Q: What does PBEsol+DMFT give for a neutral La vacancy in LaCu2O4 (space group I41/a) (28-atom cell)?
A: The largest screened d-shell local moment in the paramagnetic phase is 0.148 μB and the largest instantaneous d-shell moment m<sub>inst</sub> is 0.835 μB.

Q: What does PBEsol+DMFT give for a K atom occupying a Sr lattice site (KSr) in SrRuCoAs<sub>2</sub> (space group I-4m2, tetragonal) (1 in every 5 substituted)?
A: The largest screened d-shell local moment in the paramagnetic phase is 0.084 μB and the largest instantaneous d-shell moment m<sub>inst</sub> is 1.469 μB.

Task: estimate the PBEsol+DMFT result for the (001) NiBi<sub>2</sub>O<sub>6</sub> surface (space group P4<sub>2</sub>/mnm, tetragonal) (14.7 Å thick).
Answer: largest screened d-shell local moment in the paramagnetic phase 1.566 μB, largest instantaneous d-shell moment m<sub>inst</sub> 1.716 μB and quasiparticle mass enhancement 1/Z 1.241

Task: estimate the PBEsol+DMFT result for cubic perovskite strontium ferrate(IV) (space group Pm-3m, cubic).
Answer: largest screened d-shell local moment in the paramagnetic phase 3.654 μB and largest instantaneous d-shell moment m<sub>inst</sub> 3.827 μB

Q: What does PBEsol+DMFT give for MoVC<sub>2</sub> (space group P-3m1, trigonal)?
A: The largest screened d-shell local moment in the paramagnetic phase is 0.292 μB, the largest instantaneous d-shell moment m<sub>inst</sub> is 1.758 μB and the quasiparticle mass enhancement 1/Z is 1.260.

Q: What does PBEsol+DMFT give for K<sub>2</sub>CuPbN<sub>6</sub>O<sub>12</sub> (space group Fmmm, orthorhombic)?
A: The largest screened d-shell local moment in the paramagnetic phase is 0.759 μB and the largest instantaneous d-shell moment m<sub>inst</sub> is 0.907 μB.

Q: What does PBEsol+DMFT give for CaNbIr2Al (space group I-4m2)?
A: The largest screened d-shell local moment in the paramagnetic phase is 0.156 μB, the largest instantaneous d-shell moment m<sub>inst</sub> is 1.723 μB and the quasiparticle mass enhancement 1/Z is 1.045.

Task: estimate the PBEsol+DMFT result for Hf<sub>6</sub>TiN<sub>7</sub> (space group R-3m, rhombohedral).
Answer: largest screened d-shell local moment in the paramagnetic phase 0.070 μB and largest instantaneous d-shell moment m<sub>inst</sub> 1.428 μB

Task: estimate the PBEsol+DMFT result for a Pb atom occupying a Ti lattice site (PbTi) in 1T-titanium(IV) sulfide (space group P-3m1, trigonal) (1 in every 9 substituted).
Answer: largest screened d-shell local moment in the paramagnetic phase 0.000 μB and largest instantaneous d-shell moment m<sub>inst</sub> 1.406 μB

Task: estimate the PBEsol+DMFT result for the (10-10) FeCoSi surface (space group P-62m, hexagonal) (5.1 Å thick).
Answer: largest screened d-shell local moment in the paramagnetic phase 1.999 μB, largest instantaneous d-shell moment m<sub>inst</sub> 2.380 μB and quasiparticle mass enhancement 1/Z 3.260

Task: estimate the PBEsol+DMFT result for Ir<sub>4</sub>Co<sub>5</sub> (space group I4/mmm, tetragonal).
Answer: largest screened d-shell local moment in the paramagnetic phase 0.495 μB, largest instantaneous d-shell moment m<sub>inst</sub> 1.549 μB and quasiparticle mass enhancement 1/Z 1.583

Q: What does PBEsol+DMFT give for a Ge atom occupying a vanadium lattice site (Ge<sub>V</sub>) in B2 VRu (space group Pm-3m, cubic) (1 in every 16 substituted)?
A: The largest screened d-shell local moment in the paramagnetic phase is 0.461 μB and the largest instantaneous d-shell moment m<sub>inst</sub> is 1.896 μB.